According to RPBE, Ag impurity at the fcc Rh Σ9 (114)[1-10] symmetric tilt GB (solute coverage 0.82 atoms/nm²) (remark: the same calculation in r2SCAN missed its lab check) has a solute segregation energy from its most stable site in bulk Rh to the most favourable segregation site (negative for exothermic segregation) of -0.74 eV.